Computed values

Within ωB97X-D3(BJ), gaseous Ta(NtBu)(NMe2)⁻ (doublet, anion of: (tert-butylimido)(dimethylamido)tantalum) is found to have a shortest Ta–N bond length (central atom to ligand) of 1.803 Å, a longest centre–ligand distance r_max(Ta–N) of 2.058 Å and a N–Ta–N interatomic angle of 135 degrees.
TaN [P-6m2] (WC-type structure, under a constant hydrostatic pressure of 4 GPa, in shear on (0001) along [1-100], other stresses relaxed, stress and strain counted from the hydrostatic state) was studied in r2SCAN meta-GGA, where its min. Ta-N distance at max. stress (neighbors defined at zero strain) equals 2.11 Å and its largest separation of initially neighbouring tantalum and nitrogen atoms at the highest stress reached equals 2.53 Å.
Within ωB97X-D3(BJ), gaseous Ta(NH2)5 (name: pentaamidotantalum) is found to have a shortest Ta–N bond length (central atom to ligand) of 1.995 Å, a longest centre–ligand distance r_max(Ta–N) of 2.032 Å, a narrowest N–Ta–N angle of 85 degrees and a maximum bond angle θ(N-Ta-N) of 174 degrees.
Within ωB97X-D3(BJ), gaseous Ta(NtBu)(NMe2)3⁻ (doublet, anion of: (tert-butylimido)tris(dimethylamido)tantalum) (remark: the ion is at best metastable) is found to have a shortest Ta–N bond length (central atom to ligand) of 1.825 Å, a longest centre–ligand distance r_max(Ta–N) of 2.090 Å, a narrowest N–Ta–N angle of 89 degrees and a maximum bond angle θ(N-Ta-N) of 124 degrees.
gaseous Ta(NMe2)5 (name: pentakis(dimethylamido)tantalum (PDMAT)) was studied in ωB97X-D3(BJ), where its shortest Ta–N bond length (central atom to ligand) equals 1.989 Å, its longest centre–ligand distance r_max(Ta–N) equals 2.040 Å, its narrowest N–Ta–N angle equals 86 degrees and its maximum bond angle θ(N-Ta-N) equals 161 degrees.
gaseous Ta(NtBu)(NMe2)2⁻ (singlet, anion of: (tert-butylimido)bis(dimethylamido)tantalum) was studied in ωB97X-D3(BJ), where its shortest Ta–N bond length (central atom to ligand) equals 1.792 Å, its longest centre–ligand distance r_max(Ta–N) equals 2.033 Å, its narrowest N–Ta–N angle equals 114 degrees and its maximum bond angle θ(N-Ta-N) equals 132 degrees.
Within PBE0-D3(BJ), gaseous Ta(NtBu)H(NEt2)2 is found to have a closest Ta-N separation between the central atom and its ligands of 1.767 Å, a longest Ta-N bond length, centre to ligand of 1.982 Å, a distance from the central Ta to the ligand H atom of 1.792 Å, a q_IAO of the central Ta of 1.24 e and a q(Ta) of the central atom from Bader analysis of 2.41 e.
one Ta atom on free-standing monolayer h-BN with a six-atom hole (one ring) whose 6 rim atoms each carry one H (at the transition state for passing through) was studied in r²SCAN+rVV10, where its minimum Ta–N distance equals 2.30 Å and its sheet distortion energy (E_dist) equals 3.49 eV.